At the DFT (PBEsol) level, non-crystalline CoSi (melt-and-quench model, FM starting guess for the moments) (remark: a learned potential made the glass) shows a typical distance from Co to the nearest Co of 2.53 Å, a typical distance from Co to the nearest Si of 2.23 Å and a typical distance from Si to the nearest Si of 2.51 Å.
According to r2SCAN meta-GGA, a Zn atom (bonded to 4 O; 2.46 Å from the defect) at interstitial H (charge -1; as H on metal; nearest metals Zn at 1.7 Å, Ga at 1.7 Å, Zn at 2.5 Å, Ga at 2.9 Å and Ga at 3.1 Å) in amorphous Ga-Zn oxide (Ga:Zn = 5:1) (remark: such values missed their lab check; a learned potential made the glass; usually not the lowest form at this charge) has a quadrupole coupling C_Q of ⁶⁷Zn of 16.7 MHz and a field-gradient asymmetry η of 0.29.
According to rev-vdW-DF2, solid Bi2(Et)4Te (molecular solid, space group P43212, 4 formula units in the primitive cell) (remark: this method missed its lab check on differences between like compounds; probably too high, as the crystal has no thermal expansion or disorder; a very soft mode may overstate the entropy and pressure) has a sublimation entropy at 298 K and 1 bar of 257 J/(mol K).
According to RPBE, O2 adsorbed on the clean Ni(100) surface (coverage 1.04 per nm², reacted: split into 2 × O (on Ni), 1 O-O bond opened) (remark: the same calculation in r2SCAN+rVV10 missed its lab check; other products may be lower) has a reactive adsorption energy from the gas (negative if exothermic) of -4.58 eV.